Computed values

Crystal; Symmetry; Theory; Result
CuW3O9; P4/mmm; DFT-r2SCAN; Fermi velocity (RMS average) 6.15 10⁵ m/s
Li2TiCu; P4/nmm; DFT-r2SCAN; "Fermi velocity (RMS average) 3.37 10⁵ m/s; plasma frequency anisotropy ωp,mid/ωp,min 1.4"
YPtGe2; Immm, no. 71; DFT-r2SCAN; Fermi velocity (RMS average) 5.60 10⁵ m/s
Sr2InN; Cmcm, no. 63; DFT-r2SCAN; "Fermi velocity (RMS average) 4.08 10⁵ m/s; ωp,max/ωp,mid (r2SCAN) 1.6"